With CHGNet 0.3.0 (machine-learned potential), we obtain for Nb3N5 (Cmcm) (+3.6% uniaxial strain along [100]) an elastic strain energy of 8.520 meV/atom and a longitudinal stress in uniaxial tension (+) or compression (−) of 4.879 GPa.
With GFN1-xTB (tight binding), we obtain for GeSi$_{3}$ (R3m, rhombohedral) ((0001) plane strained biaxially by -1.5%) an elastic strain energy of 5.662 meV/atom and an avg. in-plane stress (+ = tension) of -2.733 GPa.
Calculations on CaHBO3 (P21/c) (+1% biaxial strain in the (001) plane) with DFT-PBE yield an elastic strain energy of 0.724 meV/atom and an avg. in-plane stress (+ = tension) of 1.267 GPa.
Calculations on Li$_{2}$ZnSnS$_{4}$ (I$\bar{4}$2m, tetragonal) (-0.75% uniaxial deformation along [100]) with PET-OMAD-S (machine-learned potential) yield an elastic strain energy of 0.110 meV/atom and a longitudinal stress in uniaxial tension (+) or compression (−) of -0.225 GPa.
With SevenNet-0 (machine-learned potential), we obtain for MnFeTi$_{4}$O$_{8}$ (F$\bar{4}$3m, cubic) ((001) plane strained biaxially by +1%) an elastic strain energy of 0.705 meV/atom and an avg. in-plane stress (+ = tension) of 1.039 GPa.
Calculations on GeSi$_{2}$N$_{4}$ (Pm, monoclinic) ((001) plane strained biaxially by +2%) with PET-OMat-S (machine-learned potential) yield an elastic strain energy of 11.18 meV/atom and an avg. in-plane stress (+ = tension) of 7.751 GPa.
With DFT-PBE, we obtain for GaAlN$_{2}$ (P3m1, trigonal) ((0001) plane strained biaxially by -2.4%) an elastic strain energy of 18.37 meV/atom and an avg. in-plane stress (+ = tension) of -11.26 GPa.
With MACE-MPA-0+D3(BJ) (machine-learned potential), we obtain for Al7As4Sb3 (R3m) (-3% biaxial strain in the (0001) plane) an elastic strain energy of 19.22 meV/atom and an avg. in-plane stress (+ = tension) of -4.180 GPa.
With MACE-MPA-0+D3(BJ) (machine-learned potential), we obtain for NbS$_{2}$Cl$_{2}$ (C2/m, monoclinic) (-3.6% uniaxial deformation along [001]) an elastic strain energy of 4.353 meV/atom and a longitudinal stress in uniaxial tension (+) or compression (−) of -1.933 GPa.
With DFT (r2SCAN), we obtain for Ga8P3As3Sb2 (Pm) (+1.8% shear strain between [001] and [010]) an elastic strain energy of 0.860 meV/atom and a shearing stress of 0.658 GPa.
Calculations on rock salt InN (+1.5% uniaxial deformation along [001]) with SCAN yield an elastic strain energy of 1.579 meV/atom and a longitudinal stress in uniaxial tension (+) or compression (−) of 2.880 GPa.
Calculations on γ-SnF$_{2}$ (uniaxial [001] strain of +4.5%, laterally clamped) with PET-OMat-S (machine-learned potential) yield an elastic strain energy of 2.225 meV/atom and a longitudinal stress in uniaxial tension (+) or compression (−) of 0.705 GPa.
Calculations on Al3InP4 (P-43m) (-1% uniaxial strain along [001]) with DFT-PBEsol yield an elastic strain energy of 0.521 meV/atom and a longitudinal stress in uniaxial tension (+) or compression (−) of -0.732 GPa.
Calculations on CsCl-type ScRu (-1.5% uniaxial deformation along [110]) with SevenNet-l3i5 (machine-learned potential) yield an elastic strain energy of 1.190 meV/atom and a longitudinal stress in uniaxial tension (+) or compression (−) of -1.524 GPa.
With CHGNet 0.3.0 (machine-learned potential), we obtain for HfZrTi2Ge4Si4 (C2) (+1.2% uniaxial strain along [100]) an elastic strain energy of 0.708 meV/atom and a longitudinal stress in uniaxial tension (+) or compression (−) of 1.177 GPa.
Calculations on Mg$_{3}$Zn$_{2}$CdS$_{3}$Se$_{3}$ (P31m, trigonal) (uniaxial [0001] strain of +2.4%, laterally clamped) with PET-OMAD-S (machine-learned potential) yield an elastic strain energy of 3.550 meV/atom and a longitudinal stress in uniaxial tension (+) or compression (−) of 2.048 GPa.
Calculations on WS$_{2}$ (P6$_{3}$/mmc, hexagonal) ((0001) plane strained biaxially by +0.5%) with PBE+D3(BJ) yield an elastic strain energy of 0.742 meV/atom and an avg. in-plane stress (+ = tension) of 1.490 GPa.
Calculations on TiBiFe2O6 (R3, no. 146) (+0.8% uniaxial strain parallel to [1-100]) with PET-OMat-S (machine-learned potential) (remark: not the ground state) yield an elastic strain energy of 0.321 meV/atom and a longitudinal stress in uniaxial tension (+) or compression (−) of 1.108 GPa.
With DFT (r2SCAN), we obtain for a 2D sheet of PtAsF (uniaxial strain ε$_{yy}$ = +3%, y in-plane and ⊥ shortest lattice vector) an elastic strain energy of 4.492 meV/atom and a uniaxial stress (tension positive) of 1.530 N/m.
Calculations on Zn$_{2}$STe (P3m1, trigonal) ((11$\bar{2}$0) plane strained biaxially by -1.5%) with PET-OMat-S (machine-learned potential) yield an elastic strain energy of 3.164 meV/atom and an avg. in-plane stress (+ = tension) of -1.369 GPa.
Calculations on Mg$_{3}$Au (P6$_{3}$/mmc, hexagonal) ((0001) plane strained biaxially by -1.6%) with SevenNet-l3i5 (machine-learned potential) yield an elastic strain energy of 4.004 meV/atom and an avg. in-plane stress (+ = tension) of -2.028 GPa.
Calculations on WSSe (P$\bar{6}$m2, hexagonal) ((0001) plane strained biaxially by -2.4%, remaining dimensions unchanged) with PET-MAD-S 1.6+D3(BJ) (machine-learned potential) yield an elastic strain energy of 19.17 meV/atom and an avg. in-plane stress (+ = tension) of -6.914 GPa.
Calculations on CuPt-ordered InGaSb$_{2}$ (+1.2% uniaxial deformation along [0001]) with DFT-PBE yield an elastic strain energy of 1.022 meV/atom and a longitudinal stress in uniaxial tension (+) or compression (−) of 0.867 GPa.
Calculations on CoPtSi2 (P21) (-3% biaxial strain in the (001) plane, other dimensions held) with DFT-PBE (remark: doubtful) yield an elastic strain energy of 33.67 meV/atom.
With PET-OMAD-S (machine-learned potential), we obtain for Ta$_{3}$AlC$_{2}$ (P6$_{3}$/mmc, hexagonal) ((0001) plane strained biaxially by -1%) an elastic strain energy of 2.953 meV/atom and an avg. in-plane stress (+ = tension) of -3.755 GPa.
Calculations on MgZn$_{2}$O$_{3}$ (P6$_{3}$mc, hexagonal) (+1.6% uniaxial deformation along [1$\bar{1}$00]) with PET-OMAD-S (machine-learned potential) yield an elastic strain energy of 1.088 meV/atom and a longitudinal stress in uniaxial tension (+) or compression (−) of 1.884 GPa.
Calculations on MnFe2Co (Pmmm) (-2.25% uniaxial strain along [100]) with MACE-MPA-0 (machine-learned potential) yield an elastic strain energy of 2.191 meV/atom and a longitudinal stress in uniaxial tension (+) or compression (−) of -2.760 GPa.
With PET-OMat-S (machine-learned potential), we obtain for SnSi$_{5}$C$_{6}$ (P3m1, trigonal) (+1% uniaxial deformation along [0001]) an elastic strain energy of 1.699 meV/atom and a longitudinal stress in uniaxial tension (+) or compression (−) of 4.655 GPa.
Calculations on Mn3Fe9Co4 (Pmmm) (-1.5% uniaxial strain along [001]) with SevenNet-l3i5 (machine-learned potential) yield an elastic strain energy of 0.339 meV/atom and a longitudinal stress in uniaxial tension (+) or compression (−) of -0.674 GPa.
Calculations on W$_{2}$MoS$_{6}$ (P3m1, trigonal) ((0001) plane strained biaxially by -1.5%) with GFN1-xTB (tight binding) (remark: doubtful: it relaxed to a cell whose proportions differ from the given one's by over 8%) yield an elastic strain energy of 5.492 meV/atom and an avg. in-plane stress (+ = tension) of -3.530 GPa.
Calculations on Ba$_{2}$SrTi$_{3}$O$_{9}$ (Cmmm, orthorhombic) ((001) plane strained biaxially by +2%) with DFT-PBEsol yield an elastic strain energy of 9.994 meV/atom and an avg. in-plane stress (+ = tension) of 6.540 GPa.
Calculations on Sr$_{2}$AlTaO$_{6}$ (P4/mmm, tetragonal) (uniaxial [100] strain of +1%, laterally clamped) with PET-MAD-S 1.6 (machine-learned potential) yield an elastic strain energy of 1.289 meV/atom and a longitudinal stress in uniaxial tension (+) or compression (−) of 3.392 GPa.